Simulation summary

WMoO6 (space group R3m), under biaxial strain of -1.5% in the (0001) plane, other dimensions fixed by HSE => calculated band gap 3.22 eV
WTiSi3C5 (space group P3m1) by PET-OMat-S (machine-learned potential) => atomic volume 11.6 Å^3/atom
Y2Ir2Co (space group Immm) by GGA-PBEsol => longest Y–X distance (X = first-shell neighbor) 3.514 Å
Cs2NiTeO6 (space group P-3m1), P = 4 GPa by PET-MAD-S 1.6 (machine-learned potential) => atomic volume 16.6 Å^3/atom